Computed values

MgLaCu (P-62m), neutral La-on-Cu antisite (9-fold site), 27-atom cell by HSE06 => DOS near EF (about ±0.4 eV) 0.694 states/eV per atom